β-gallia, vacancy–Ca complex (V_O–Ca_Ga), 6 O around the Ga site (mean 2.00 Å) and 3 Ga around the O site (mean 1.87 Å), M = 1 μ_B for charge 0, 0 μ_B for charge -1, charge 0 in its metastable form by r²SCAN (remark: one charge is never the lowest (negative U); the host also self-traps holes; from an extrapolated curve; such barriers missed their lab check, and real ones can be far lower) -> hole capture barrier Eb (classical, CCD, initial charge state q = -1) 0.02 eV
4H-carborundum (space group P6₃mc), Mg–C complex (Mg_Si–C_Si), one Si(h) and one Si(k) site, total magnetic moment 2 μB in charge state 0 and 1 μB in charge state -1, metastable configuration for charge -1 by HSE (remark: the spin is unsure; from an extrapolated curve; such barriers missed their lab check, and real ones can be far lower) -> Eb,n (classical, CC diagram, q = 0 before capture) 2.16 eV, hole capture barrier Eb (classical, CCD, initial charge state q = -1) 0.25 eV
Si (elemental silicon), Sb–As complex (Sb_Si–As_Si), net magnetization 0 μB (q = +2), 1 μB (q = +1) by HISS (remark: the pair isn't bound at some charges; such barriers missed their lab check, and real ones can be far lower) -> hole capture barrier Eb (classical, CCD, initial charge state q = +1) 0.92 eV
monoclinic hafnium dioxide (space group P2₁/c), H–Y complex (Hᵢ–Y_Hf), total magnetic moment 1 μB for q = -1 and 0 μB for q = -2, metastable configuration at q = -1 by DD-r²SCAN (remark: one charge is never the lowest (negative U); the pair isn't bound at some charges; such barriers missed their lab check, and real ones can be far lower) -> Eb,n (classical, CC diagram, q = -1 before capture) 0.24 eV, Marcus-theory energy barrier to electron capture, initial charge -1 0.22 eV
AlN (aluminium nitride), As atom occupying a N lattice site (As_N), net magnetization 1 μB (q = +3), 2 μB (q = +2) by r²SCAN (remark: the spin is unsure; a lower electronic state was found; one vibration describes it poorly; one charge would lose its carrier to a band; such barriers missed their lab check, and real ones can be far lower) -> hole capture barrier Eb (classical, CCD, initial charge state q = +2) 0.83 eV
bixbyite indium sesquioxide, vacancy–Mo complex (V_In–Mo_In), first In site 6-coordinate by O, mean 2.19 Å, second In site 6-coordinate by O, mean 2.19 Å, spin-only moments 0 μB (charge +2) and 1 μB (charge +1), charge +1 in a higher-lying local minimum by r²SCAN (remark: one charge is never the lowest (negative U); the host also self-traps holes; such barriers missed their lab check, and real ones can be far lower) -> hole capture barrier Eb (classical, CCD, initial charge state q = +1) 0.17 eV
beta-Si3N4 (space group P63/m), O on N's site next to interstitial H, on the N site with 3 Si neighbours at a mean 1.73 Å, net spin 0 μB at charge +2 and 1 μB at charge +1 by HSE (remark: one charge is never the lowest (negative U); the pair isn't bound at some charges; the carrier changes its orbital on the way; such barriers missed their lab check, and real ones can be far lower) -> hole capture barrier Eb (classical, CCD, initial charge state q = +1) 1.13 eV
alpha-aluminium oxide (space group R3̄c), W atom occupying an Al lattice site (W_Al), net magnetization 0 μB (q = -3), 1 μB (q = -4) by HSE (remark: one charge is never the lowest (negative U); an unsure charge correction; one vibration describes it poorly; a lower state was found; from an extrapolated curve; such barriers missed their lab check, and real ones can be far lower) -> Eb,n (classical, CC diagram, q = -3 before capture) 1.37 eV, Marcus-theory energy barrier to electron capture, initial charge -3 0.29 eV
HfZrO₄ (hafnium zirconate) (space group Pc), N atom occupying an O lattice site (N_O), on the O site with 2 Hf + 2 Zr neighbours at a mean 2.19 Å, and after electron capture on the O site with 2 Hf + 2 Zr neighbours at a mean 2.19 Å, net spin 0 μB at charge +5 and 1 μB at charge +4, metastable at charge +4 by r²SCAN (remark: it has rearranged away from the named sites; one charge is never the lowest (negative U); an unsure charge correction; the carrier changes its orbital on the way; one vibration describes it poorly; a lower structure may be missing; from an extrapolated curve; such barriers missed their lab check, and real ones can be far lower) -> Eb,n (classical, CC diagram, q = +5 before capture) 0.01 eV
InGaZnO4 (space group P2/m), Mg on Zn's site next to interstitial F, with its cations ordered, net spin 1 μB at charge 0 and 0 μB at charge -1 by HISS (remark: the same atoms are lower as another defect; the carrier changes its orbital on the way; from an extrapolated curve; such barriers missed their lab check, and real ones can be far lower) -> hole capture barrier Eb (classical, CCD, initial charge state q = -1) 0.00 eV